DFT results

crystal, symmetry, system, theory, remark, result
AlAg2BTe4, #82, temperature: 300, "Boltzmann equation in PET-MAD, on a structure that the potential relaxed and DFT didn't", -, "κC/(κP + κC) at 300 K (phonon BTE, ML potential) 4.90 %; relative contribution of four-phonon processes to the scattering of heat-carrying modes at 300 K, from the Boltzmann transport equation with a machine-learned potential 12.9 %; phonon mean free path at 50% cumulative lattice thermal conductivity at 300 K (BTE, machine-learning potential) 57.9 nm; a-axis lattice thermal conductivity at 300 K (BTE, machine-learned potential) 1.93 W m⁻¹ K⁻¹; b-axis lattice thermal conductivity at 300 K (machine-learned interatomic potential, phonon BTE) 1.93 W m⁻¹ K⁻¹; MLIP-based BTE lattice thermal conductivity along c at 300 K 1.79 W m⁻¹ K⁻¹"
Ga5Cu3La2, #99, -, "phonons alone in r2SCAN, at 300 K", -, "electron λ_mfp (300 K, r2SCAN) 6.8 nm"
PtPdSe2 (001) surface, #47, -, r²SCAN, -, WF 5.06 eV
La5Sb3, P63/mcm, -, r²SCAN, the magnetic order is undecided, net spin moment 0.22 μB/atom
Sn2InCa, #123, -, r²SCAN, -, bulk modulus B 47 GPa
Bi4SeS2, #166, -, r2SCAN+rVV10, "only rough, in a semimetal", "plasma frequency anisotropy ωp,mid/ωp,max along the principal axes 1"
CuK3O2, #136, -, r2SCAN+U, -, ρ_calc 2.82 g/cm^3; decomposition energy (negative if stable) 13 meV/atom
Ta2ZrB6, #191, -, r²SCAN, -, bulk modulus B 289 GPa
SnGe2Si, #122, -, r²SCAN, -, ε∞ (r2SCAN) 16.16
GaSi2PO2N4, #122, -, r²SCAN, -, calculated band gap Eg 3.94 eV
PF3, R-3, element: P, BSE on r2SCAN, -, BSE depth of the lowest-energy P K-edge XAS peak below the CBM 6.8 eV; linear dichroism in P K-edge XAS 0.86 Mb
TaCu2AgTe4, #111, -, r2SCAN+rVV10, -, volume per atom 27.6 A^3/atom
VSrLiO4, #82, -, r²SCAN, -, bulk modulus B 64 GPa
SnPt9Ti2, #164, -, r2SCAN with the coupling to phonons, -, linear specific heat coefficient at the r2SCAN level 8.62 mJ/(mol K²)
BiGa2NaKSb7 (001) surface, #31, -, r2SCAN+rVV10, may be polar, γ_surf 0.54 J m-2
Mo3InSe4, #2, -, r²SCAN, -, formation enthalpy -0.56 eV/atom